Calculated properties

DFT-r2SCAN predicts that Sc8Te11Se (space group C2) has a reciprocal of the direction-averaged inverse hole effective mass of 0.246 m_0 and a ΔH_mix relative to Sc2Te3 (Fddd) and Sc2Se3 (Fddd) of 6.135 meV atom⁻¹.
HLE16 predicts that Sr2YSbO6 (space group R-3) (remark: doubtful) has a reciprocal of the direction-averaged inverse hole effective mass of 4.472 m_0.